Q: What does r²SCAN give for Sr<sub>3</sub>MgAl (space group Cmcm, #63)?
A: The reflection dip wavelength λ<sub>dip</sub> is 580 nm and the reflectance at the dip is 49 %.

Task: estimate the r²SCAN result for V<sub>5</sub>Mn<sub>4</sub>Rh (space group P4/mmm, #123).
Answer: reflection dip wavelength λ<sub>dip</sub> 460 nm and reflectance at the dip 48 %

Q: What does r²SCAN give for Ti<sub>3</sub>MoRh<sub>2</sub> (space group P4/mmm, #123)?
A: The reflection dip wavelength λ<sub>dip</sub> is 430 nm and the reflectance at the dip is 48 %.

Task: estimate the r²SCAN result for Mg<sub>3</sub>Ag<sub>5</sub> (space group P4/mmm, #123).
Answer: reflection dip wavelength λ<sub>dip</sub> 460 nm and reflectance at the dip 64 %

Task: estimate the r²SCAN result for TmAgSi (space group P-62m).
Answer: reflection dip wavelength λ<sub>dip</sub> 570 nm and reflectance at the dip 46 %

Q: What does r²SCAN give for Sc2NiIr (space group P4/mmm)?
A: The reflection dip wavelength λ<sub>dip</sub> is 490 nm and the reflectance at the dip is 31 %.

Q: What does r²SCAN give for MgRu<sub>5</sub>Si<sub>4</sub> (space group P4/mmm, #123)?
A: The reflection dip wavelength λ<sub>dip</sub> is 590 nm and the reflectance at the dip is 36 %.

Task: estimate the r²SCAN result for Cu2Au2Si (space group Fmm2).
Answer: reflection dip wavelength λ<sub>dip</sub> 440 nm and reflectance at the dip 55 %

Task: estimate the r²SCAN result for Ba<sub>2</sub>Pd<sub>4</sub>GaSb<sub>3</sub> (space group P-4m2, #115).
Answer: reflection dip wavelength λ<sub>dip</sub> 460 nm and reflectance at the dip 24 %

Q: What does r²SCAN give for Mg<sub>2</sub>Ta<sub>2</sub>Ir<sub>3</sub> (space group R-3m, #166)?
A: The reflection dip wavelength λ<sub>dip</sub> is 450 nm and the reflectance at the dip is 43 %.

Q: What does r2SCAN+rVV10 give for Bi<sub>3</sub>Se<sub>2</sub>S<sub>2</sub> (space group C2/m, #12)?
A: The reflection dip wavelength λ<sub>dip</sub> is 750 nm and the reflectance at the dip is 30 %.

Q: What does r²SCAN give for Ca<sub>2</sub>MgPd<sub>3</sub>Sn<sub>4</sub> (space group P-4m2, #115)?
A: The reflection dip wavelength λ<sub>dip</sub> is 470 nm and the reflectance at the dip is 31 %.

Q: What does r²SCAN give for HfTiGe (space group P-62m, #189)?
A: The reflection dip wavelength λ<sub>dip</sub> is 460 nm and the reflectance at the dip is 38 %.

Q: What does r²SCAN give for CaY<sub>4</sub>Se<sub>5</sub> (space group R-3m, #166)?
A: The reflection dip wavelength λ<sub>dip</sub> is 420 nm and the reflectance at the dip is 6 %.

Q: What does r²SCAN give for TiV<sub>5</sub>W<sub>4</sub> (space group P4/mmm, #123)?
A: The reflection dip wavelength λ<sub>dip</sub> is 410 nm and the reflectance at the dip is 52 %.

Q: What does r²SCAN give for AgAuZn6 (space group R-3)?
A: The reflection dip wavelength λ<sub>dip</sub> is 650 nm and the reflectance at the dip is 65 %.

Task: estimate the r²SCAN result for Ba<sub>6</sub>In<sub>2</sub>N (space group Fm-3m, #225).
Answer: reflection dip wavelength λ<sub>dip</sub> 440 nm and reflectance at the dip 21 %

Task: estimate the r²SCAN result for NiPtZnAl (space group F-43m, #216).
Answer: reflection dip wavelength λ<sub>dip</sub> 540 nm and reflectance at the dip 42 %

Q: What does r²SCAN give for Nb<sub>4</sub>VSn<sub>2</sub> (space group R-3m, #166)?
A: The reflection dip wavelength λ<sub>dip</sub> is 420 nm and the reflectance at the dip is 51 %.

Task: estimate the r²SCAN result for Sc<sub>5</sub>NiPt<sub>4</sub> (space group P4/mmm, #123).
Answer: reflection dip wavelength λ<sub>dip</sub> 430 nm and reflectance at the dip 23 %

Q: What does r2SCAN+rVV10 give for 2H-niobium ditelluride?
A: The reflection dip wavelength λ<sub>dip</sub> is 480 nm and the reflectance at the dip is 34 %.

Q: What does r²SCAN give for Hf4NiGa (space group I422)?
A: The reflection dip wavelength λ<sub>dip</sub> is 480 nm and the reflectance at the dip is 48 %.

Q: What does r²SCAN give for Mg<sub>2</sub>Al<sub>3</sub>Sn (space group R-3m, #166)?
A: The reflection dip wavelength λ<sub>dip</sub> is 590 nm and the reflectance at the dip is 78 %.

Task: estimate the r²SCAN result for Ba<sub>2</sub>Pd<sub>3</sub>Ag (space group R-3m, #166).
Answer: reflection dip wavelength λ<sub>dip</sub> 560 nm and reflectance at the dip 42 %

Q: What does r²SCAN give for Ca<sub>3</sub>RuGa<sub>3</sub>Ge<sub>2</sub> (space group P-62m, #189)?
A: The reflection dip wavelength λ<sub>dip</sub> is 700 nm and the reflectance at the dip is 43 %.

Task: estimate the r²SCAN result for inverse Heusler Fe<sub>2</sub>CuAl.
Answer: reflection dip wavelength λ<sub>dip</sub> 660 nm and reflectance at the dip 47 %

Task: estimate the r²SCAN result for MgHf<sub>2</sub>Ag (space group P4mm, #99).
Answer: reflection dip wavelength λ<sub>dip</sub> 480 nm and reflectance at the dip 55 %

Task: estimate the r²SCAN result for Mg<sub>2</sub>NiIrGe<sub>2</sub> (space group Ibam, #72).
Answer: reflection dip wavelength λ<sub>dip</sub> 430 nm and reflectance at the dip 33 %

Task: estimate the r2SCAN+rVV10 result for La<sub>2</sub>AsSe (space group R-3m, #166).
Answer: reflection dip wavelength λ<sub>dip</sub> 390 nm and reflectance at the dip 24 %

Task: estimate the r²SCAN result for Sc2SbO (space group Pmmn).
Answer: reflection dip wavelength λ<sub>dip</sub> 610 nm and reflectance at the dip 35 %

Q: What does r²SCAN give for MoMnCo (space group Imma, #74)?
A: The reflection dip wavelength λ<sub>dip</sub> is 620 nm and the reflectance at the dip is 60 %.

Q: What does r²SCAN give for Sr<sub>2</sub>Pt<sub>4</sub>ZnAl<sub>3</sub> (space group P-4m2, #115)?
A: The reflection dip wavelength λ<sub>dip</sub> is 700 nm and the reflectance at the dip is 63 %.